Simulation summary

transition-state theory on rev-vdW-DF2//r2SCAN+rVV10 gives the reaction O-Si(nPr)Cl2* + H2O → O-Si(nPr)Cl(OH)* + HCl (co-reactant's ligand exchange; following O-H* + Si(nPr)Cl3 → O-Si(nPr)Cl2* + HCl; the grafted Si is bonded to one O of the surface) on a-SiO₂ with 4.1 OH/nm² (1.45 nm² supercell) (remark: r2SCAN+rVV10 missed its lab check on barriers; a lower path may exist; one patch of a glass that a learned potential made) a log10 of the rate of crossing the barrier in s⁻¹ (from the gas at 1 Torr, per free site, 100 °C) of -3.8, a log10 of the rate of crossing the barrier in s⁻¹ (from the gas at 1 Torr, per free site, 200 °C) of -2.8, a log10 of the rate of crossing the barrier in s⁻¹ (from the gas at 1 Torr, per free site, 300 °C) of -2.1, a log10 of the rate of crossing the barrier in s⁻¹ (from the gas at 1 Torr, per free site, 400 °C) of -1.6, a log10 of the rate constant of crossing the barrier in s⁻¹ (from the adsorbed state, 100 °C) of 1.0 and a log10 of the rate constant of crossing the barrier in s⁻¹ (from the adsorbed state, 200 °C) of 3.3. r2SCAN meta-GGA gives O on P's site in zinc-blende GaP (space group F-43m) (net spin 0 μB at charge +1 and 1 μB at charge 0) (remark: this level is far from its measurements) a mass-weighted displacement ΔQ between the charge states (+1/0) of 3.43 amu^½ Å and a largest displacement of an atom between the charge states (+1/0) of 0.38 Å. r2SCAN on HSE06 geometries gives the H-La pair (Hᵢ–La_Hf) in m-HfO₂ (charge +1, spin 1/2, about C1 symmetry, nucleus: Hf with 7 O at 2.03 to 2.23 Å, 3.1 Å from the atom with the most spin) a net spin on the atom (in its Voronoi cell) of -0.004 electrons. PBE0-D3(BJ)//ωB97X-D3(BJ) gives gaseous RhCp(NMe3) (name: (cyclopentadienyl)(trimethylamine)rhodium) an electronic energy of the singlet relative to the triplet of 0.26 eV.